Calculated properties

| Crystal | Space group | System | Functional | Remark | Result |
|---|---|---|---|---|---|
| monoclinic ZrO₂ | P2₁/c | pair made of a La-for-Zr substitution and a La-for-Zr substitution | HSE | the host may rearrange around La_Zr–La_Zr(0) | pair binding energy for La_Zr⁰ + La_Zr⁰ → (La_Zr-La_Zr)⁰ (energy cost of separating the pair) 0.85 eV |
| HfZrO4 | Pc | La on Zr's site next to W on Hf's site, an ordered alloy | PBE0 | some electrons of La_Zr–W_Hf(-5) may be the host's own; La_Zr–W_Hf(-5) may not be converged; some electrons of W_Hf(-4) may be the host's own | pair binding energy for La_Zr⁻ + W_Hf⁴⁻ → (La_Zr-W_Hf)⁵⁻ (energy cost of separating the pair) -0.20 eV |
| ferroelectric orthorhombic HfO₂ | - | pair made of a Ta-for-Hf substitution and a Sc-for-Hf substitution | r²SCAN | - | pair binding energy for Sc_Hf⁰ + Ta_Hf⁺ → (Sc_Hf-Ta_Hf)⁺ (energy cost of separating the pair) 0.11 eV; pair binding energy for Sc_Hf⁻ + Ta_Hf⁺ → (Sc_Hf-Ta_Hf)⁰ (energy cost of separating the pair) 0.24 eV; pair binding energy for Sc_Hf⁻ + Ta_Hf⁰ → (Sc_Hf-Ta_Hf)⁻ (energy cost of separating the pair) 0.08 eV; pair binding energy for Sc_Hf⁻ + Ta_Hf⁻ → (Sc_Hf-Ta_Hf)²⁻ (energy cost of separating the pair) -0.12 eV |
| wurtzite AlN | - | pair made of the Al vacancy and a Ga-for-Al substitution | r²SCAN | Ga_Al–v_Al can rearrange into a lower defect; v_Al can rearrange into a lower defect | pair binding energy for Ga_Al⁰ + V_Al⁺ → (Ga_Al-V_Al)⁺ (energy cost of separating the pair) 0.02 eV; pair binding energy for Ga_Al⁰ + V_Al⁰ → (Ga_Al-V_Al)⁰ (energy cost of separating the pair) 0.01 eV; pair binding energy for Ga_Al⁰ + V_Al⁻ → (Ga_Al-V_Al)⁻ (energy cost of separating the pair) 0.00 eV; pair binding energy for Ga_Al⁰ + V_Al²⁻ → (Ga_Al-V_Al)²⁻ (energy cost of separating the pair) 0.01 eV; pair binding energy for Ga_Al⁰ + V_Al³⁻ → (Ga_Al-V_Al)³⁻ (energy cost of separating the pair) -0.01 eV |
| α-Al₂O₃ | R3̄c | pair made of the Al vacancy and a C-for-Al substitution | PBE0 | the host may rearrange around v_Al(+1); v_Al can rearrange into a lower defect | pair binding energy for C_Al⁺ + V_Al⁺ → (C_Al-V_Al)²⁺ (energy cost of separating the pair) 1.21 eV |
| 4H-SiC | P6₃mc | pair made of a Si antisite on the C site and a Ge-for-Si substitution | HSE | Ge_Si–Si_C(0) can rearrange into a lower defect | pair binding energy for Fermi energy at mid-gap (energy cost of separating the pair) 0.10 eV; pair binding energy for Fermi energy at the conduction band edge (energy cost of separating the pair) 0.10 eV; pair binding energy for neutral pair from neutral constituents (energy cost of separating the pair) 0.10 eV |
| zincblende GaAs | F4̄3m | pair made of a Si-for-As substitution and an In-for-Ga substitution | r²SCAN | - | pair binding energy for In_Ga⁰ + Si_As⁻ → (In_Ga-Si_As)⁻ (energy cost of separating the pair) -0.09 eV |
| α-quartz SiO₂ | - | pair made of a Ge-for-Si substitution and a Ga-for-Si substitution | r²SCAN | - | pair binding energy for Ga_Si⁰ + Ge_Si⁰ → (Ga_Si-Ge_Si)⁰ (energy cost of separating the pair) 0.03 eV |
| wurtzite ZnO | - | pair made of interstitial Zn and a N-for-O substitution | HSE | - | pair binding energy for N_O⁰ + Znᵢ²⁺ → (N_O-Znᵢ)²⁺ (energy cost of separating the pair) 0.33 eV; pair binding energy for N_O⁻ + Znᵢ²⁺ → (N_O-Znᵢ)⁺ (energy cost of separating the pair) 1.61 eV |
| beta-Ga2O3 | C2/m | Cl on O's site next to F on O's site | HSE | - | pair binding energy for Fermi level at the host's own trapped hole's level (energy cost of separating the pair) -0.22 eV; pair binding energy for Fermi energy at mid-gap (energy cost of separating the pair) -0.22 eV; pair binding energy for Fermi energy at the conduction band edge (energy cost of separating the pair) -0.22 eV; pair binding energy for neutral pair from neutral constituents (energy cost of separating the pair) -0.22 eV |